Calculated properties

- LiAlO2 [P41212], (001) surface, 9.4 Å film: PBEsol+D3 EA 2.56 eV
- w-BN [#186], (11-20) surface plane, 6.4 Å slab: HSE06@PBE EA 2.29 eV; vs expt.: BN (cubic, F-43m): electron affinity -0.3 eV
- pilsenite (Bi4Te3) [#166], (11-20) surface plane, 8.9 Å slab: PBEsol EA 4.04 eV
- Cu3In2ScO6 [#12], (010) surface plane, 9.8 Å slab: r2SCAN+D3(BJ)-ATM EA 3.49 eV
- In5P3Sb2 [#160], (11-20) surface plane, 4.3 Å slab: PBE0 EA 3.11 eV
- LiNaS2 [#12], (010) surface plane, 4.6 Å slab: LDA EA 3.46 eV
- GeBi2Se2Te2 [R3m], sheet, 1 layer: LDA (remark: doubtful) EA 4.53 eV
- 2H-AlN, (10-10) surface plane, 8.1 Å slab: HSE06+D3(BJ)-ATM EA 2.58 eV; vs expt.: AlN (wurtzite, P63mc): electron affinity 1.9 eV (298 K)